First-principles data

Within r2SCAN, Mo on Si's site in CoSi2 [Fm-3m] (remark: not checked against measurements) is found to have a formation energy relative to the most stable Mo site in the extreme Co-rich limit, where a native defect has zero formation energy of 0.08 eV, a formation energy relative to the most stable Mo site in the extreme Si-rich limit, where a native defect has zero formation energy of 0.55 eV and a ΔEf relative to the most stable Mo site (midpoint chemical potentials) of 0.32 eV.